Calculations on NiPd (P-6m2) with DFT-PBEsol yield an average DOS within approximately ±0.4 eV of the Fermi level of 1.643 states/eV per atom, a spin polarisation in the vicinity of the Fermi level of -61.75 % and a largest local spin magnetic moment μ_spin of 0.762 Bohr magnetons.